We ran r2SCAN on Ni9SnSb2 (P4/mmm) and found that its electrons per atom (filled shells, Ni 3d) is 8.9, its band centre from the Fermi level (filled shells, Ni 3d) is -2.05 eV, its electrons per atom (filled shells, Sn 5s) is 1.5, its band centre from the Fermi level (filled shells, Sn 5s) is -8.83 eV, its electrons per atom (filled shells, Sn 5p) is 3.0 and its band centre from the Fermi level (filled shells, Sn 5p) is -4.75 eV. When TaNbFe (Ima2) is calculated with r2SCAN, the mean spins with what they induce (Fe) is 1.3 μB.